Crystal, Symmetry, System, Functional, Remark, Result
3C-SiC, F-43m, "In_C, using elemental reference phases for the atomic chemical potentials", r²SCAN with HSE06 band edges, not converged with the cell's size; not checked against measurements, formation energy with Fermi level in mid gap 8.99 eV; most stable charge with Fermi level in mid gap 2 e
monoclinic Ga2O3, -, "Y_Ga, Wyckoff position 4i, 6-fold coordinated by O at 2.00 Å on average, Δμi = 0 for all elements (elemental references)", r²SCAN with HSE06 band edges, not checked against measurements, formation energy with Fermi level in mid gap -3.50 eV; most stable charge with Fermi level in mid gap 0.00 e
ordered Hf0.5Zr0.5O2, Cmmm, "Si_Zr, using elemental reference phases for the atomic chemical potentials", r²SCAN with HSE06 band edges, not checked against measurements, formation energy with Fermi level in mid gap 4.24 eV; most stable charge with Fermi level in mid gap 0.00 e
ordered Ga0.125Al0.875N, Cm, "O_N, ordered alloy, site 4b, coordination 3 Al + 1 Ga, mean host bond length 1.90 Å, pure-element chemical potentials", DFT-HSE06, a lower state may be missing; not checked against measurements, formation energy with Fermi level in mid gap -2.21 eV; most stable charge with Fermi level in mid gap 1 e; formation energy with Fermi level at valence band top (charge +1) -4.82 eV; formation energy with Fermi level at valence band top (charge -1) 4.25 eV